{"formula": "substitutional Al on Si sites at the MoSi₂(110)/TiN(111) interface (tetragonal MoSi₂, N-terminated TiN)", "case": "Γ = 1/0.71 atoms/nm², 4:9 interface supercell, twisted by 0.1°, TiN lattice strained 0.9% and 0.6%", "xc": "GGA-PBEsol", "remark": "the same calculation in r2SCAN missed its lab check; an idealized interface, with no sites tried inside the TiN; the fracture surfaces are metastable", "free-surface minus interface segregation energy per solute atom (Rice-Wang, negative = embrittling), with the solute on the TiN fracture surface [eV]": -0.46}